First-principles data

1. Hf on In's site near the interface of amorphous HfO2 on amorphous In3GaZn2O8, 6.6 Å into the amorphous In3GaZn2O8 from interface 1, at a site bonded to 6 O: HSE (remark: one site in one model; shallow levels aren't counted) lowest-formation-energy charge state across the whole amorphous In3GaZn2O8 band gap 1 e